Calculations on an In atom (bonded to 5 O; 3.85 Å from the defect) at an O vacancy (charge +2; the missing O was bonded to 3 In and 1 Ga; nearest metals Ga at 2.1 Å, In at 2.5 Å, In at 2.5 Å, In at 2.6 Å and Zn at 2.8 Å) in amorphous In-Ga-Zn-O (In:Ga:Zn = 4:1:1) with r2SCAN (remark: not checked against measurements; a learned potential made the glass; without the cell's charged background, about 0.2 eV higher per unit of positive charge; with the core hole its sign may differ) yield an initial-state In 1s binding-energy shift (relative to its element's mean in the defect-free film) of 0.34 eV and an initial-state In 1s binding-energy shift (relative to the same atom without the defect) of 0.34 eV.

Calculations on one Cu atom on free-standing single-layer h-BN from which one hexagonal ring of six atoms is removed with r2SCAN+rVV10 (remark: this method missed its lab check) yield a binding energy (at its deepest site, against the free atom, positive if bound) of 4.14 eV, an energy relative to bulk Cu (at its deepest site) of 0.00 eV and an energy relative to an adatom on the pristine sheet (at its deepest site) of -3.56 eV.

With PBEsol, we obtain for Mo80P20 in the amorphous state (melt-quenched) (remark: a learned potential made the glass) a density of 9.31 g/cm³.

With vdW-DF2, we obtain for HCOOH(ads) on clean Ir(111) (coverage 0.98 per nm², intact) (remark: the same calculation in r2SCAN+rVV10 missed its lab check) an adsorption energy (negative if bound) of -0.44 eV.

Calculations on a Nb-on-Si antisite defect (Nb_Si) in niobium silicide (NbSi2) [P6222] with r2SCAN + defect scattering theory (remark: not checked against measurements) yield a residual resistivity in the dilute limit (averaged over directions) of 56.9 μΩ cm per at.%, a residual resistivity in the dilute limit (along a) of 65.0 μΩ cm per at.% and a residual resistivity in the dilute limit (along c) of 40.5 μΩ cm per at.%.

Calculations on RuH(PF2)(PF3)2* dissociation into RuH(PF3)2* and PF2* on Ru(0001) with optB88-vdW//rev-vdW-DF2 (remark: this method puts whole depositions too far uphill; a bond is so stretched that an adsorbate may be little more than its pieces; a ligand is bound by another atom than usual) yield a reaction energy (each species adsorbed separately) of 0.43 eV.

Calculations on the displacement of H2O from [Fe(C3H4N2)(H2O)5]³⁺ by C3H4N2 to form [Fe(C3H4N2)2(H2O)4]³⁺ in aqueous solution (ligand, in any protonation state: pyrazole) with ωB97M-V/C-PCM//B3LYP-D4 with no outer waters (remark: the same calculation in ωB97M-V/SMD missed its lab check) yield a log10 of the binding constant at 25 °C of 5.0.

With scalar-relativistic ωB97M-V, we obtain for a two-atom system of uncharged As and Ag in free space (lowest electronic state found, spin-unrestricted) (remark: the basis may hold a barely bound electron too tightly; unlike r2SCAN's) a net number of unpaired spins (0.35 Å apart) of 2.

Calculations on an extra Zn atom in amorphous SiOₓ with x = 1.75 (charge +1, mean over cells' lowest sites) with r2SCAN (remark: the glass is a bond-switching model) yield a net spin moment of 1 μB.

With HSE06, we obtain for substitutional Ti on the Ga site (Ti_Ga) in monoclinic Ga2O3 (in its lowest form at each charge) (remark: not checked against measurements) a change in formation energy at a hydrostatic volume change of -1.5% (charge +1, Fermi level at the valence band top) of 18 meV, a change in formation energy at a hydrostatic volume change of +1.5% (charge +1, Fermi level at the valence band top) of -17 meV, a change in formation energy at -2% biaxial strain in the (001) plane (charge +1, Fermi level at the valence band top) of 13 meV, a change in formation energy at +2% biaxial strain in the (001) plane (charge +1, Fermi level at the valence band top) of 84 meV, a change in formation energy at -1% strain under uniaxial stress along [100] (charge +1, Fermi level at the valence band top) of -4 meV and a change in formation energy at +1% strain under uniaxial stress along [100] (charge +1, Fermi level at the valence band top) of 7 meV.

With r2SCAN ΔSCF on r2SCAN+rVV10 geometries, we obtain for an O atom (bonded to C and Ti; one of 2 alike) of intact adsorbed Ti(OMe)4 on bare Si(100) in the p(2×2) buckled-dimer reconstruction (coverage 0.85 per nm²) (remark: not checked against measurements; less sure, as electrons probably drifted into a level that the hole pulls down) a core-level O 1s binding-energy shift (relative to O bonded to C and Ti in gaseous Ti(OMe)4) of -0.14 eV and a final-state (screening) part of the O 1s shift (relative to O bonded to C and Ti in gaseous Ti(OMe)4) of -2.07 eV.

Calculations on rutile TiO2 codoped with 4 Ga_Ti and 4 Sb_Ti per 8 f.u. (lowest arrangement found, stress-free, space group P-421m) with r2SCAN+rVV10 (remark: not checked against measurements) yield an effective coordination number of Sb of 6, a largest displacement of Sb from its ideal site of 0.05 Å and a largest displacement of O from its ideal site of 0.02 Å.

With DD-PBE0, we obtain for interstitial F in non-crystalline Ga-Zn oxide of metal ratio Ga:Zn = 1:5 (mean over sites, Fermi level at the conduction band minimum, against ½F2) (remark: a learned potential made the glass; not checked against measurements) a formation energy (charge -1) of -3.98 eV.

Calculations on the reaction Pd(O2CH)2(g) → Pd(O2CH)(g) + O2CH(g) with ωB97M-V//ωB97X-D3(BJ) (remark: not checked against measurements) yield a bond dissociation energy at 0 K of 3.27 eV.

With PBE0-D3(BJ)//ωB97X-D3(BJ), we obtain for the gas-phase ion-pair formation e⁻ + TaOF2 → TaOF⁺ + F⁻ + e⁻ (remark: not checked against measurements) a thermochemical threshold energy at 0 K of 11.53 eV.

With rev-vdW-DF2//r2SCAN+rVV10, we obtain for the reaction O-H* + SiMe3(NMe2) → O-SiMe3* + HNMe2 (first ligand exchange) on monoclinic HfO2(-111) with hydroxyl coverages of 2.3 OH/nm² (terminal) and 2.3 OH/nm² (bridging) (1.31 nm² cell) (remark: r2SCAN+rVV10 missed its lab check on barriers; other bonds change too; the barrier may be largely the molecule's release from another site) an activation barrier (from the adsorbed state) of 0.65 eV, a transition-state energy (relative to the separated reactants) of -0.33 eV, a reverse barrier (from the adsorbed products) of 0.91 eV and an overall barrier (largest rise from any state to a later one, desorption included) of 0.65 eV.